First-principles data

crystal & space group & method & electronic density of states near the Fermi level (within about 0.2 eV) [states/eV per atom] \\
\hline
trigonal SnGeSi & #156 & optB88-vdW & 0.050 \\